Within DFT-r2SCAN, a (2 -1 0)-oriented surface of Be8Sn7CAs12P4 (space group P1) (remark: may be polar) is found to have an E_surf of 0.86 J m-2.
A (0 0 1)-oriented surface of BiS2 (space group C2/m) was studied in r2SCAN+D4, where its E_surf equals 0.27 J m-2.
A (0 0 1)-oriented surface of Ga2VO4 (space group Imma) was studied in r2SCAN+U+rVV10, where its E_surf equals 1.27 J m-2.
Within DFT-r2SCAN, a (3 3 1)-oriented surface of Zr4Os2N (space group Fd-3m) is found to have an E_surf of 2.32 J m-2.